DFT results

Nb2PdS4Se2 in C2/m, monoclinic, +1% uniaxial strain along [010] by r2SCAN+D3(BJ) => atomic volume 20.2 Å3/atom
LiAg4F5 in I4/m by r2SCAN meta-GGA => atomic volume 12.7 Å3/atom